{"compound": "monoclinic B2Ba2CdO6", "space_group": "C2/m", "system": "(100) slab, 12.7 Å thick film", "method": "mBEEF", "E_vac − E_CBM [eV]": 1.29}
{"compound": "cubic dipotassium hexafluoronickelate", "space_group": "Fm-3m", "system": "(110) slab, 8.6 Å thick film", "method": "HSE06 hybrid DFT", "E_vac − E_CBM [eV]": 5.68}
{"compound": "YBiO4", "space_group": "C2/c", "system": "(010) surface, 16.6 Å film", "method": "vdW-DF-C09", "E_vac − E_CBM [eV]": 5.97}
{"compound": "Sr2CuCrO3S", "space_group": "P4/nmm", "system": "(100) surface, 7.7 Å film", "method": "DFT (PBEsol)", "E_vac − E_CBM [eV]": 2.47}
{"compound": "monoclinic zirconium disulphide", "space_group": "P21/m", "system": "(100) slab, 9.6 Å thick film", "method": "HISS", "E_vac − E_CBM [eV]": 4.63}
{"compound": "tetragonal AlGaSe4Sr", "space_group": "P4/nbm", "system": "(101) slab, 12.0 Å thick film", "method": "DFT (PBEsol)", "E_vac − E_CBM [eV]": 3.92}
{"compound": "HfTiPt2Se8", "space_group": "C2", "system": "sheet, 2 layers", "method": "rev-vdW-DF2", "remark": "doubtful: the k-points may have missed a band edge, or a crossing of bands", "E_vac − E_CBM [eV]": 5.00}
{"compound": "monoclinic Cu2S3Zr", "space_group": "C2/m", "system": "(110) slab, 10.9 Å thick film", "method": "HISS", "E_vac − E_CBM [eV]": 4.34}
{"compound": "MgCN2", "system": "(11-20) film, about 8 Å thick, with Zn for the outermost Mg", "method": "DFT (PBEsol)", "E_vac − E_CBM [eV]": 2.72}
{"compound": "K2MgH3F", "space_group": "Immm", "system": "(001) surface, 13.3 Å film", "method": "DFT (PBEsol)", "E_vac − E_CBM [eV]": 0.61}
{"compound": "tetragonal AgBiF4", "space_group": "I41md", "system": "(110) slab, 10.8 Å thick film", "method": "DFT-LDA", "E_vac − E_CBM [eV]": 4.09}
{"compound": "monoclinic CaF6Mn", "space_group": "C2/m", "system": "(100) slab, 7.8 Å thick film", "method": "DFT (PBEsol)", "E_vac − E_CBM [eV]": 5.94}
{"compound": "orthorhombic ordered PbSe0.5Te0.5", "space_group": "Pmmn", "system": "(100) slab, 13.3 Å thick film", "method": "HSE12", "E_vac − E_CBM [eV]": 3.68}
{"compound": "tetragonal zinc aluminum selenide", "space_group": "I-42m", "system": "(101) slab, 14.6 Å thick film", "method": "BLYP", "E_vac − E_CBM [eV]": 3.56}
{"compound": "monoclinic O3SnTi", "space_group": "P21/m", "system": "(010) slab, 5.6 Å thick film", "method": "HSE06 hybrid DFT", "E_vac − E_CBM [eV]": 2.39}
{"compound": "KAgC2", "space_group": "P4/mmm", "system": "(110) surface, 6.0 Å film", "method": "DFT (PBEsol)", "E_vac − E_CBM [eV]": 2.51}
{"compound": "tetragonal AgScTe2", "space_group": "P-421m", "system": "(001) slab, 4.6 Å thick film", "method": "DFT-LDA", "E_vac − E_CBM [eV]": 4.28}
{"compound": "hexagonal AsSr", "space_group": "P-6m2", "system": "(11-20) slab, 14.4 Å thick film", "method": "r²SCAN+SOC", "E_vac − E_CBM [eV]": 2.39}
{"compound": "monoclinic ordered FrBr0.4I0.6", "space_group": "C2/m", "system": "(110) slab, 10.1 Å thick film", "method": "HSE06 hybrid DFT", "E_vac − E_CBM [eV]": 1.56}
{"compound": "Na4InBr5", "system": "(100) film, about 14 Å thick ({310} on the underlying cubic axes), with Ag for the outermost Na", "method": "HSE06 hybrid DFT", "E_vac − E_CBM [eV]": 2.93}
{"compound": "tetragonal mercury(II) sulfide", "space_group": "P42/mnm", "system": "(100) slab, 14.3 Å thick film", "method": "r²SCAN+D3(BJ)", "E_vac − E_CBM [eV]": 5.08}
{"compound": "hexagonal La2O3", "space_group": "P-3m1", "system": "(10-11) surface, 11.8 Å film", "method": "DFT-LDA", "E_vac − E_CBM [eV]": 1.43, "measured": "La2O3 (P-3m1): electron affinity 1.9 eV"}
{"compound": "In2ZrI6", "space_group": "R-3", "system": "sheet, 2 layers", "method": "DFT-LDA", "E_vac − E_CBM [eV]": 4.30}
{"compound": "monoclinic Ag2Ba2Se5Th", "space_group": "C2/m", "system": "(100) slab, 12.7 Å thick film", "method": "vdW-DF2", "E_vac − E_CBM [eV]": 3.43}